| formula | case | theory | mean length of the W-W bonds anchoring it to the surface, before the kick [Å] | mean W–O anchoring bond length, pre-kick [Å] | net Bader charge of the kicked tungsten atom prior to recoil [e] | average QTAIM charge of the O atoms directly bonded to it before the impulse [e] | average QTAIM charge of the W atoms directly bonded to it before the impulse [e] |
|---|---|---|---|---|---|---|---|
| initially bare W(110), then modified (added O: 7.1 per nm²) | recoil ejection of W from the surface, kick along the outward normal to the W atom, which has 10 W-W and 2 W-O bonds to the surface and lies 1.15 Å below the highest atom, 0.85 nm² cell at 0 K | DFT (r2SCAN) | 2.91 | 2.06 | 0.57 | -1.04 | 0.27 |